aminated monoclinic HfO2(001), with 3.8 bridging NH2 and 3.8 bridging OH per nm², reaction N-H* + SiH3(NiPr2) → N-SiH3* + HNiPr2 (first ligand exchange), 1.06 nm² cell by HSE06-D3(BJ)//r²SCAN+rVV10 (remark: r2SCAN+rVV10 missed its lab check on barriers) → Ea (from the adsorbed state) 0.91 eV, ΔETS (vs. separated reactants) 0.01 eV, back-reaction barrier from the surface-bound products 0.55 eV
(111)-oriented germanium in which every top surface atom carries one H atom, etch step (*Ge)SiH2Cl + H2O(g) → *GeH + SiH2Cl(OH)(g) (H2O breaking the last Si-Ge back bond), 1.25 nm² cell by HSE06-D3(BJ)//r²SCAN+rVV10 with a ωB97M-V cluster correction (remark: r2SCAN+rVV10 missed its lab check on barriers) → energy barrier from the adsorbed reactants to the transition state 1.26 eV, ΔETS vs. isolated reactants 1.08 eV, energy barrier for the back reaction from the adsorbed product complex 1.87 eV, max(E_later − E_earlier) over all pairs of states on the reaction pathway, desorption included 1.26 eV
clean (10-10) surface of InN, reaction SiH4(g) → SiH3* + H* (dissociative adsorption; SiH3 goes to the In atom and H to the N atom) at two top atoms that face each other across a trough (bare In and bare N), 1.61 nm² cell by HSE06-D3(BJ)//r²SCAN+rVV10 (remark: r2SCAN+rVV10 missed its lab check on barriers; a lower path may exist) → activation barrier from the adsorbed state 0.45 eV, energy of the transition state above the separated reactants -0.11 eV, overall kinetic barrier (largest cumulative energy climb between any state and a later one) 0.45 eV
hydroxylated α-Al2O3(0001) with 15.3 bridging OH per nm², reaction O-H* + P(NMe2)3 → O-P(NMe2)2* + HNMe2 (first ligand exchange), 1.37 nm² cell by RPBE//r²SCAN+rVV10 (remark: r2SCAN+rVV10 missed its lab check on barriers; a lower path may exist) → Ea (from the adsorbed state) 2.95 eV, ΔETS (vs. separated reactants) 3.20 eV, back-reaction barrier from the surface-bound products 2.53 eV, overall barrier Eb (biggest climb from any state to a downstream state, up to and including desorption) 3.20 eV
α-cristobalite SiO2(101) with 4.9 single silanols per nm², reaction O-H* + GeF4 → O-GeF3* + HF (first ligand exchange), 1.63 nm² cell by HSE06-D3(BJ)//r²SCAN+rVV10 with a ωB97M-V cluster correction (remark: r2SCAN+rVV10 missed its lab check on barriers; the saddle covers only part of the step) → Ea (from the adsorbed state) 0.56 eV, ΔETS (vs. separated reactants) -0.03 eV, overall barrier Eb (biggest climb from any state to a downstream state, up to and including desorption) 0.56 eV
clean GaP(110) slab, etch step (*P)2(*PH)GaF → the surface without it + GaF(g) (GaF leaving; once the site has reacted with 1 HF), 1.25 nm² cell by RPBE//r²SCAN+rVV10 (remark: not checked against measurements; a spin crossing wasn't calculated; a structure isn't fully relaxed; it's only for a move to another site; its electronic state is in doubt; the saddle may be that of another motion) → barrier height 2.70 eV, energy barrier of the back reaction from the adsorbed products 1.27 eV
otherwise H-covered diamond(110), reaction NH2* → NH* + H* (decomposition of an adsorbed fragment; the group's H moves to a surface C atom that is bonded to its site) at two bonded surface atoms (C-NH2 and bare C), 1.07 nm² cell by r²SCAN+rVV10 (remark: this method missed its lab check on barriers) → activation energy Ea 1.72 eV, backward energy barrier 1.72 eV
bixbyite In2O3(111) with a bridging hydroxyl coverage of 3.4 OH/nm², reaction O-GaEt2* + H2O → O-GaEt(OH)* + C2H6 (co-reactant's ligand exchange; following O-H* + GaEt3 → O-GaEt2* + C2H6; the grafted Ga is bonded to one O and one OH of the surface), 1.78 nm² cell by rev-vdW-DF2//r²SCAN+rVV10 (remark: r2SCAN+rVV10 missed its lab check on barriers; a higher saddle may lie on the way; the barrier may be largely the molecule's release from another site) → activation barrier from the adsorbed state 1.23 eV, energy of the transition state above the separated reactants 0.27 eV, reverse barrier height with respect to the products in their adsorbed state 1.28 eV